DFT results

Cs2NaYI6 in Fm-3m was studied in r²SCAN+rVV10, where its volumetric mass density equals 4.26 g/cm^3, its decomposition energy ΔEd (compound minus competing phases) equals 10 meV atom⁻¹ and its cohesive energy per atom equals 3.26 eV/atom. Within r2SCAN, hexagonal Ca3La2Ge3 in P6_3/mcm, #193 is found to have a formation enthalpy of -0.79 eV/atom. Pr2Dy3Au4 in P63/mcm was studied in r2SCAN, where its modulus of elasticity in shear equals 11.6 GPa and its modulus of elasticity in tension equals 32.8 GPa. orthorhombic RbPbBr3 in Pnma, #62 was studied in r2SCAN, where its volumetric mass density equals 4.90 g/cm^3, its decomposition energy ΔEd (compound minus competing phases) equals -5 meV atom⁻¹ and its cohesive energy per atom equals 2.98 eV/atom. hexagonal Sc3C2Cl in P6_3/mmc, #194 was studied in r²SCAN+rVV10, where its formation enthalpy equals -1.25 eV/atom. Within r²SCAN+rVV10, orthorhombic NaLiBe2N2 in Aea2, #41 is found to have a modulus of elasticity in shear of 36 GPa and a modulus of elasticity in tension of 93 GPa. tetragonal CeRh2Si2 in I4/mmm, #139 was studied in PBE, where its V/N equals 16.9 Å³ per atom. PtSiS in Pca21 was studied in r2SCAN, where its volumetric mass density equals 8.65 g/cm^3, its decomposition energy ΔEd (compound minus competing phases) equals -66 meV atom⁻¹ and its cohesive energy per atom equals 5.26 eV/atom. Within r²SCAN+rVV10, CsLaHgS3 in Cmcm is found to have a net magnetization of 0.00 Bohr magnetons per atom. orthorhombic NaB3C in Pnma, #62 was studied in r2SCAN, where its formation enthalpy equals -0.07 eV/atom. tetragonal SrCa3Pb2 in I-42d, #122 was studied in r2SCAN, where its calculated band-gap energy equals 0.86 eV. rocksalt NaI was studied in PBE, where its bulk modulus B0 equals 15 GPa. In experiments on it, the bulk modulus is 15.1 GPa (NaCl structure, 298 K, adiabatic).